Computed values

crystal; system; functional; remark; ⁷¹Ga NMR quadrupolar coupling parameter C_Q [MHz]; quadrupolar asymmetry
amorphous oxide of Ga and Zn in the atomic ratio 2:1; "Ga atom (neighbours O at 1.86, 1.87, 1.89 and 2.18 Å; H at 1.72 Å; nearest metal Ga at 2.87 Å; 1.72 Å from the defect) at an O vacancy holding one H (charge -1; as H on metal; the missing O was bonded to 2 Ga and 1 Zn; nearest metals Ga at 1.8 Å, Ga at 1.9 Å, Ga at 3.1 Å, Ga at 3.1 Å and Zn at 3.3 Å)"; LAK on r²SCAN geometries; "such values missed their lab check; a learned potential made the glass; metals trap two of the electrons"; 13.4; 0.27